DFT results

CoIrNi2Cu8 in I4/mmm, no. 139 | AM05 (remark: doubtful: it includes the strain energy of another functional's geometry) | ΔE_mix vs. P4/mmm IrNiCu4 and P4/mmm CoNiCu4 -14.50 meV atom⁻¹